Calculated properties

Formula, Space group, Case, lab value, Functional, Remark, Result
FeBaF₄, "Cmc2₁, orthorhombic", "neutral fluorine monovacancy, under F-rich growth conditions, 4a site at x = 0, y = 0.32, z = 0.76", -, r2SCAN+U, -, E_f 5.99 eV
CuYTeS, "P2₁/c, monoclinic", sulfur monovacancy, -, r2SCAN with HSE06 band edges, further charges may be stable, ZPL position for hole capture by a center of charge +1 0.61 eV; relaxation energy for hole capture in charge state +1 0.38 eV; mean phonon energy Eph for capture of a hole by the +1 charge state 14 meV; lower bound on the Huang–Rhys factor S for hole capture in charge state +1 27.1; classical barrier ΔEb for non-radiative hole capture in the +1 charge state 0.03 eV
(111̄) IrCuSr₃O₆ surface, "C2/c, monoclinic", "Sr-terminated, with Sr and 2 O beneath", -, r2SCAN meta-GGA, -, E_surf 1.03 J m⁻²
(112̄6) Ti₃CrS₆ surface, "R3̄, rhombohedral", "terminated by 3 S, with CrTi₃ beneath", -, r2SCAN meta-GGA, -, directionally averaged tensile surface stress 0.6 N/m
(101) Sn₂ZnBeAs₄ surface, "I4̄, tetragonal", "terminated by a half layer of Zn, with As beneath", -, r2SCAN meta-GGA, -, electron work function 4.88 eV
Hf₃Ba₂O₈, "C2/m, monoclinic", interstitial hydrogen, -, r2SCAN with HSE06 band edges, -, (+/−) transition level above the valence band 3.78 eV; (+/−) transition level below the conduction band 1.92 eV
FeHfP, "Pnma, orthorhombic", -, -, r2SCAN meta-GGA, -, density of states at the Fermi level with spin-orbit coupling 0.39 per eV per atom; spin-orbit-corrected cohesive energy E_coh 5.63 eV per atom
Al4GeO8, C2/m, Ge vacancy, -, r2SCAN with HSE06 band edges, further charges may be stable, (3−/4−) transition level above the valence band 4.46 eV; (3−/4−) transition level below the conduction band 1.48 eV
ordered Cd₀.₅Zn₀.₅S, "Pna2₁, orthorhombic", "cadmium monovacancy, in the growth environment that most promotes this defect", -, r2SCAN with HSE06 band edges, further charges may be stable, "defect formation energy ΔHD,q (q = +4, EF = EV) 1.35 eV; defect formation energy ΔHD,q (q = +2, EF = EV) 1.17 eV; defect formation energy ΔHD,q (q = +1, EF = EV) 2.07 eV; defect formation energy ΔHD,q (q = 0, EF = EV) 2.59 eV; defect formation energy ΔHD,q (q = -1, EF = EV) 3.27 eV; defect formation energy ΔHD,q (q = -2, EF = EV) 4.47 eV"
CaY2ZrO6, R3, "Ca on Y's site, site 3a at 0 0 0.72", -, HSE06 hybrid DFT, -, (0/−) acceptor level above the valence band 0.76 eV; (0/−) acceptor level below the conduction band 5.47 eV
(100) SnBrCl surface, "Pnma, orthorhombic", "Cl-terminated, with Sn beneath, from the bulk band edges", -, HSE06 hybrid DFT, -, ionization energy 6.47 eV
PtAsP, P213, "(210) surface, ending in P over P and 2 Pt", -, r2SCAN meta-GGA, -, outward displacement of the outermost P atoms relative to the slab centre -0.13 Å
C₈H₇Co₂O₆P, "Cc, monoclinic", -, -, r2SCAN+rVV10, -, exfoliation energy per unit area 13.3 meV/Å²; exfoliation energy 11 meV/atom; ionisation energy I of the free-standing layer 4.43 eV; electron affinity EEA of the free-standing monolayer 3.01 eV
CaAg2, Imma, "(101) surface, ending in Ca over 2 Ag", -, r2SCAN meta-GGA, -, electron work function 2.61 eV
(100) V₃BiSr₂O₁₁ surface, "P1̄, triclinic", "terminated by a half layer of O, with O, a half layer of O and V beneath, from the bulk band edges", -, r2SCAN meta-GGA, -, conduction band minimum below the vacuum level 4.34 eV
InZn₃CuS₅, "P1, triclinic", "copper-on-zinc antisite, Wyck. 1a, frac. coords. 0.99 0.4 0.79", -, r2SCAN with HSE06 band edges, further charges may be stable, luminescence band width at 300 K for capture of an electron by the defect with charge 0 0.23 eV
MgCa₂Li₄Si₂N₆, "C2/m, monoclinic", sodium substituting for calcium, -, r2SCAN with HSE06 band edges, further charges may be stable, (0/−) acceptor level above the valence band 0.86 eV; (0/−) acceptor level below the conduction band 3.73 eV
heidornite (Na₂Ca₃B₅O₁₈S₂H₂Cl), -, "calcium monovacancy, crystallographic site 4e at (0, 0.39, 0.25), synthesis conditions most favoring the defect", -, r2SCAN with HSE06 band edges, -, "defect formation energy ΔHD,q (q = +1, EF = EV) 4.39 eV; defect formation energy ΔHD,q (q = -1, EF = EV) 5.35 eV; defect formation energy ΔHD,q (q = -2, EF = EV) 7.97 eV"
Sr3P6O6N8, P-3, "Sr vacancy, site 2d at 1/3 2/3 0.12", -, r2SCAN with HSE06 band edges, -, zero-phonon line energy E_ZPL for capture of an electron by the defect with charge -1 5.00 eV; reorganization energy for electron capture by the q = -1 defect 0.91 eV; average phonon energy for electron capture in charge state -1 95 meV; lower-bound estimate of the Huang–Rhys parameter S for electron trapping in charge state -1 9.6; classical CC-diagram barrier to nonradiative electron trapping by a defect of charge -1 4.58 eV; photoluminescence peak energy for radiative recombination of a conduction-band electron with the defect in charge state -1 4.09 eV
Ni3Pt4Sn, I4/mmm, "(101) surface, ending in half a plane of Ni over Pt", -, r2SCAN meta-GGA, -, E_surf 1.88 J m⁻²
(101̄0) Rh₃LaB₂ surface, "P6/mmm, hexagonal", "terminated by a half layer of LaRh, with B beneath", -, r2SCAN meta-GGA, -, directionally averaged tensile surface stress 2.0 N/m
(VₓFe₁₋ₓ)₂O₃ (x = 0.75), "C2/c, monoclinic", randomly mixed alloy, -, r2SCAN+U, -, enthalpy of formation -2.30 eV per atom
(011̄) V₄SrO₁₀ surface, "P1̄, triclinic", "terminated by O (out of VO), with V (out of VO) and O beneath", -, r2SCAN+U, -, depth of empty surface states below the conduction band minimum 0.20 eV; directionally averaged tensile surface stress 1.0 N/m
HP2-SiS2, P21/c, "F on S's site, site 4e at 0.41 0.14 0.58", -, r2SCAN with HSE06 band edges, -, (+/0) donor level above the valence band 1.88 eV; (+/0) donor level below the conduction band 1.98 eV; (0/−) acceptor level above the valence band 2.76 eV; (0/−) acceptor level below the conduction band 1.10 eV
chalcopyrite AlLiTe₂, -, "magnesium substituting for aluminum, in the growth environment that most promotes this defect", -, r2SCAN+rVV10 with HSE06 band edges, further charges may be stable, "defect formation energy ΔHD,q (q = +1, EF = EV) 1.10 eV; defect formation energy ΔHD,q (q = 0, EF = EV) 1.04 eV; defect formation energy ΔHD,q (q = -1, EF = EV) 1.59 eV"
Sr4SbAsO, I4mm, "La on Sr's site, site 4b at 0 0.5 0.16, in the growth that favours it most", -, r2SCAN+rVV10 with HSE06 band edges, -, midgap formation energy -0.37 eV
InSn(BF4)F2, C2, -, -, r2SCAN+rVV10, -, exfoliation energy per unit area 8.7 meV/Å²; exfoliation energy 26 meV/atom; E_exf (unrelaxed layer) 12.1 meV/Å²; vacuum level difference between the two sides of the monolayer 1.21 eV; geometric thickness of one layer (without vdW radii) 4.02 Å
(101) tetragonal RuSrO₃ surface, "I4/mcm, tetragonal", "terminated by a half layer of SrO, with O beneath", "RuSrO3 (perovskite, Pnma): work function = 5.2 eV", r2SCAN meta-GGA, -, electron work function 3.91 eV
alpha-quartz SiO₂, -, sulfur–potassium defect pair (S_O–Kᵢ), -, HSE06 hybrid DFT, the host may rearrange around S_O–K_i(-1); shallow levels aren't counted, minimum stable defect charge q -1 e
CaZrV2O8, I-4m2, "Mo on V's site, site 2b at 0 0 0.5", -, r2SCAN with HSE06 band edges, further charges may be stable, full width at half maximum of the emission band at 300 K for hole capture at charge 0 0.72 eV
cubic TiC, -, dilute magnesium substituting for titanium, -, r2SCAN meta-GGA, with a chemical potential of -1.96 eV for the replaced atom, heat of solution with respect to the pure elemental solute 2.72 eV
Al₂MgS₄, "R3̄m, rhombohedral", lithium substituting for magnesium, -, DD-RSH-CAM, -, (+/0) donor level above the valence band 0.19 eV; (+/0) donor level below the conduction band 3.55 eV; (0/−) acceptor level above the valence band 0.87 eV; (0/−) acceptor level below the conduction band 2.88 eV